Calculated properties

compound, symmetry, functional, result
Sr3Ni3Ga4, R3m, r²SCAN, plasma frequency ωp 1.21 eV; rms electron group velocity at EF 2.23 ×10⁵ m/s; product of electrical resistivity ρ and carrier mean free path λ 81.9 ×10⁻¹⁶ Ω m²; smallest principal plasma frequency 1.16 eV; maximum Drude plasma frequency 1.24 eV; ρλ product along the best axis 78.8 ×10⁻¹⁶ Ω m²
Ca2MgN, R-3m, r²SCAN, plasma frequency ωp 4.64 eV; rms electron group velocity at EF 8.01 ×10⁵ m/s; product of electrical resistivity ρ and carrier mean free path λ 19.6 ×10⁻¹⁶ Ω m²; smallest principal plasma frequency 0.86 eV; maximum Drude plasma frequency 5.65 eV; ρλ product along the best axis 13.3 ×10⁻¹⁶ Ω m²
CoIrCl6, P1, r2SCAN+U+rVV10, plasma frequency ωp 1.05 eV; rms electron group velocity at EF 1.24 ×10⁵ m/s; product of electrical resistivity ρ and carrier mean free path λ 60.6 ×10⁻¹⁶ Ω m²; smallest principal plasma frequency 0.90 eV; maximum Drude plasma frequency 1.20 eV; ρλ product along the best axis 48.6 ×10⁻¹⁶ Ω m²
LaPd2SnP, P4/nmm, r²SCAN, plasma frequency ωp 3.81 eV; rms electron group velocity at EF 5.51 ×10⁵ m/s; product of electrical resistivity ρ and carrier mean free path λ 19.6 ×10⁻¹⁶ Ω m²; smallest principal plasma frequency 3.32 eV; maximum Drude plasma frequency 4.04 eV; ρλ product along the best axis 17.7 ×10⁻¹⁶ Ω m²
SrAg3Sb2, C2/m, r2SCAN+rVV10, plasma frequency ωp 2.71 eV; rms electron group velocity at EF 5.20 ×10⁵ m/s; product of electrical resistivity ρ and carrier mean free path λ 39.6 ×10⁻¹⁶ Ω m²; smallest principal plasma frequency 1.50 eV; maximum Drude plasma frequency 3.24 eV; ρλ product along the best axis 29.7 ×10⁻¹⁶ Ω m²
HfNi7P2, I4/mmm, r²SCAN, plasma frequency ωp 3.53 eV; rms electron group velocity at EF 3.81 ×10⁵ m/s; product of electrical resistivity ρ and carrier mean free path λ 15.9 ×10⁻¹⁶ Ω m²; smallest principal plasma frequency 2.44 eV; maximum Drude plasma frequency 3.96 eV; ρλ product along the best axis 12.2 ×10⁻¹⁶ Ω m²
ordered ZrNi2Ga0.5Al0.5, P-3m1, r²SCAN, plasma frequency ωp 4.44 eV; rms electron group velocity at EF 3.98 ×10⁵ m/s; product of electrical resistivity ρ and carrier mean free path λ 10.7 ×10⁻¹⁶ Ω m²; smallest principal plasma frequency 3.74 eV; maximum Drude plasma frequency 4.76 eV; ρλ product along the best axis 9.47 ×10⁻¹⁶ Ω m²
TiIrCuGa, F-43m, r²SCAN, plasma frequency ωp 4.07 eV; rms electron group velocity at EF 3.33 ×10⁵ m/s; product of electrical resistivity ρ and carrier mean free path λ 10.5 ×10⁻¹⁶ Ω m²